Calculated properties

Within HSE12s, the (100) surface of Ba4BiI5 (Immm) (10.3 Å film) is found to have a calculated min. direct gap of 1.343 eV.